At the PBEsol level, Ni4W (space group R-3m, #166) shows a bulk elastic modulus of 231 GPa.

At the PBEsol level, AuO2Sc (space group P63/mmc, #194) (biaxially strained by -0.5% in the (0001) plane) shows a mean atomic volume of 13.5 Å^3/atom.

According to N12, CdS2SeSn2 (space group P3m1, #156) has a ΔE_f of -0.36 eV per atom.

At the PBEsol level, AuNb2Pt (space group I4/mmm, #139) shows a direction-averaged ρλ of 8.363 10⁻¹⁶ Ω m², a (ρλ)_ab of 7.587 10⁻¹⁶ Ω m², a bulk resistivity × MFP, c direction of 10.51 10⁻¹⁶ Ω m², a ν (Hill average) of 0.318, a longitudinal sound velocity v_l (polycrystalline) of 4.902 km/s and an aggregate shear-wave velocity V_S of 2.532 km/s.